First-principles data

r2SCAN on HSE06 geometries predicts that F on O's site next to interstitial H in α-quartz SiO2 (P3221) (charge +1, spin 1/2, about C1 symmetry, nucleus: O with 2 Si at 1.61 to 1.62 Å, 2.48 Å from the atom with the most spin) (remark: this charge is never the stable one; in a test radical the isotropic part was over 25% off the all-electron value) has an isotropic ¹⁷O hyperfine constant A_iso of -16.0 MHz and an anisotropic part b of the ¹⁷O hyperfine interaction (A∥ = a_iso + 2b) of -3.04 MHz.
DD-PBE0 on HSE06 geometries predicts that Mg on Sn's site in rutile SnO2 (P42/mnm) (charge +1, spin 3/2, about Cs symmetry, nucleus: O with 2 Sn at 2.16 to 2.18 Å and 1 Mg at 2.22 Å, with the most spin, mean of 3 alike) (remark: a lower, rearranged state exists; the ground state is unsure) has an isotropic ¹⁷O hyperfine constant A_iso of -16.9 MHz, an anisotropic part b of the ¹⁷O hyperfine interaction (A∥ = a_iso + 2b) of -44.2 MHz, a C_Q(¹⁷O) of -14.1 MHz and an integrated spin magnetization in the atom's Voronoi volume of 0.922 electrons.
DD-PBE0 on HSE06 geometries predicts that the Si_Hf defect in m-HfO2 (charge +1, spin 1/2, about C1 symmetry, nucleus: O with 3 Hf at 2.07 to 2.15 Å, 4.2 Å from the atom with the most spin) has an isotropic ¹⁷O hyperfine constant A_iso of -4.18 MHz, an anisotropic part b of the ¹⁷O hyperfine interaction (A∥ = a_iso + 2b) of -2.17 MHz, a C_Q(¹⁷O) of -1.13 MHz and an integrated spin magnetization in the atom's Voronoi volume of 0.011 electrons.
r2SCAN on HSE06 geometries gives a vacancy of Ge in rutile GeO2 (P42/mnm) (charge -1, spin 1/2, about Cs symmetry, nucleus: O with 1 O at 1.33 Å and 2 Ge at 1.93 to 2.03 Å, 1.33 Å from the atom with the most spin) (remark: the state is in doubt; in a test radical the isotropic part was over 25% off the all-electron value) an isotropic ¹⁷O hyperfine constant A_iso of -28.0 MHz and an anisotropic part b of the ¹⁷O hyperfine interaction (A∥ = a_iso + 2b) of -30.4 MHz.
DD-PBE0 on HSE06 geometries gives a nearest-neighbor O_i–O_i pair in sapphire (Al2O3) (charge +2, spin 1, about C1 symmetry, nucleus: O with 1 O at 1.38 Å and 2 Al at 1.84 to 1.85 Å, part of the defect, 2.07 Å from the atom with the most spin) an isotropic ¹⁷O hyperfine constant A_iso of -38.7 MHz, an anisotropic part b of the ¹⁷O hyperfine interaction (A∥ = a_iso + 2b) of -17.4 MHz, a C_Q(¹⁷O) of -16.2 MHz and an integrated spin magnetization in the atom's Voronoi volume of 0.189 electrons.
hybrid DFT (HSE06) gives the As_O defect in β-Ga2O3 (charge 0, spin 1/2, on the O site with 3 Ga at a mean 1.91 Å, about Cs symmetry, nucleus: O with 4 Ga at 1.84 to 2.19 Å, 2.94 Å from the atom with the most spin) (remark: this charge is never the stable one) an isotropic ¹⁷O hyperfine constant A_iso of -21.3 MHz, an anisotropic part b of the ¹⁷O hyperfine interaction (A∥ = a_iso + 2b) of -4.48 MHz, a C_Q(¹⁷O) of -2.35 MHz, an asymmetry parameter η of 0.13, an integrated spin magnetization in the atom's Voronoi volume of 0.027 electrons and a N_s↑ − N_s↓ in the atom's PAW sphere of 0.003 electrons.
DD-PBE0 on HSE06 geometries predicts that N on O's site in bixbyite In2O3 (Ia-3) (charge 0, spin 1/2, about C1 symmetry, nucleus: O with 4 In at 2.15 to 2.25 Å, 2.89 Å from the atom with the most spin) has an isotropic ¹⁷O hyperfine constant A_iso of -6.45 MHz, an anisotropic part b of the ¹⁷O hyperfine interaction (A∥ = a_iso + 2b) of -6.43 MHz, a C_Q(¹⁷O) of 2.33 MHz and an integrated spin magnetization in the atom's Voronoi volume of 0.034 electrons.
r2SCAN on HSE06 geometries predicts that Rh on Ga's site in InGaZnO4 (P2/m) (Ga and Zn ordered in rows, charge +1, spin 1/2, about Cs symmetry, nucleus: O with 1 Rh at 1.86 Å and 2 Zn at 2.06 Å, 1.86 Å from the atom with the most spin) (remark: in a test radical the isotropic part was over 25% off the all-electron value) has an isotropic ¹⁷O hyperfine constant A_iso of -19.0 MHz and an anisotropic part b of the ¹⁷O hyperfine interaction (A∥ = a_iso + 2b) of -21.7 MHz.